Calculated properties

compound; space group; system; functional; remark; result
ZrGe₂O₆; P3̄1m, no. 162; -; TPSS; doubtful; hole effective mass (harmonic mean over directions) 1.949 m_e
CCl₃F; Pnma, no. 62; at a pressure of 6 GPa; LDA; -; hole effective mass (harmonic mean over directions) 2.802 m_e
Al₂Ga₅As₄P₃; R3m, no. 160; -; r²SCAN; -; hole effective mass (harmonic mean over directions) 0.214 m_e
Al₄PBiSb₂; I4̄2m, no. 121; -; r²SCAN; -; hole effective mass (harmonic mean over directions) 0.192 m_e
CaC₂; I4/mmm, no. 139; under biaxial strain of -1.2% in the (110) plane; GLLB-SC; -; hole effective mass (harmonic mean over directions) 1.905 m_e
Li2BeSnSe4; I-4; at 0.5 GPa; r²SCAN; -; hole effective mass (harmonic mean over directions) 0.540 m_e
3R-GaCuO₂; -; [11̄00]–[0001] shear strain: +1.12%; r²SCAN; doubtful; hole effective mass (harmonic mean over directions) 1.960 m_e
orthorhombic AlKO₂; -; under biaxial strain of -0.8% in the (001) plane; LDA; doubtful; hole effective mass (harmonic mean over directions) 3.118 m_e
I₂Br; C2, no. 5; +0.5% uniaxial strain parallel to [100]; PBEsol+D3(BJ); doubtful; hole effective mass (harmonic mean over directions) 0.972 m_e
Sn2Pb2GeSTe4; Imm2; -0.5% biaxial strain in the (001) plane; r²SCAN; -; "hole effective mass (harmonic mean over directions) 0.089 m_e; elastic strain energy 0.669 meV atom⁻¹; average in-plane normal stress (+ tensile, − compressive) -0.587 GPa"
Cu2NbVO6; R3; -3% uniaxial strain along [0001]; EV93; doubtful; hole effective mass (harmonic mean over directions) 3.147 m_e
moganite (SiO2); C2/c; +1.5% uniaxial strain along [100]; r²SCAN; -; "hole effective mass (harmonic mean over directions) 3.120 m_e; elastic strain energy 0.454 meV atom⁻¹; uniaxial stress σ (positive in tension) 1.201 GPa"
Li₄Rb₃KTe₄; I4mm, no. 107; under biaxial strain of -1% in the (001) plane; PBEsol; doubtful; hole effective mass (harmonic mean over directions) 0.735 m_e
Al₃Ga₄As₇; R3, no. 146; at a pressure of 4 GPa; SOGGA; -; hole effective mass (harmonic mean over directions) 0.178 m_e
SiCl4; I-43m; at 2 GPa; LDA; -; hole effective mass (harmonic mean over directions) 1.274 m_e
In₂O₃; C2/m, no. 12; under biaxial strain of +3% in the (001) plane; r²SCAN; doubtful; hole effective mass (harmonic mean over directions) 3.069 m_e
ordered Sc₀.₆Ga₀.₄N; I4̄m2, no. 119; -; r2SCAN+rVV10; -; hole effective mass (harmonic mean over directions) 1.074 m_e
α-Zn₃P₂; P4₂/nmc, no. 137; -; r²SCAN; -; hole effective mass (harmonic mean over directions) 0.238 m_e
Zn₂TeSO₈; P4̄m2, no. 115; -; HSE06; doubtful; hole effective mass (harmonic mean over directions) 6.086 m_e
C10H8ClP3; P-1; -; rVV10; -; hole effective mass (harmonic mean over directions) 1.848 m_e
Ba2BiTaO6; C2/m; -1.5% uniaxial strain along [010]; HSE06; doubtful; hole effective mass (harmonic mean over directions) 0.402 m_e
Zn₄Cd₃SSe₆; Cm, no. 8; -; r²SCAN; -; hole effective mass (harmonic mean over directions) 0.296 m_e
Bi3SbS3; P21/m; -; PBEsol; -; hole effective mass (harmonic mean over directions) 0.131 m_e
SnTi₂HfS₈; P3m1, no. 156; at a pressure of 1 GPa; SCAN+rVV10; -; hole effective mass (harmonic mean over directions) 0.272 m_e